Formula & System & Theory & Remark & Electric quadrupole coupling constant C_Q of the ²H nucleus [MHz] & Quadrupolar asymmetry parameter η$_Q$ \\
\hline
amorphous In-Zn oxide (In:Zn = 1:5) & H atom (of a hydroxyl; nearest O at 0.976 and 2.27 Å; its O has Zn at 2.01 Å (which has 4 O), Zn at 2.14 Å (4 O), In at 2.49 Å (6 O)) at interstitial H (charge +1; as a hydroxyl; nearest metals Zn at 2.4 Å, Zn at 2.4 Å, Zn at 2.6 Å, Zn at 2.6 Å and In at 2.7 Å) & LAK on r2SCAN geometries & such values missed their lab check, which had only other elements; a learned potential made the glass & 0.271 & 0.02 \\